HSE06+D3(BJ) gives an Cl-substituted O dangling bond (one Hf back bond) near the amorphous HfO2/monolayer MoS2 interface (2.0 Å into the amorphous HfO2 from interface 1) (remark: one site in one model; not checked against measurements) a passivation reaction energy (negative if exothermic) exchanging atoms with Cl2 molecules and O2 molecules (Fermi level at mid-gap of monolayer MoS2) of -1.48 eV.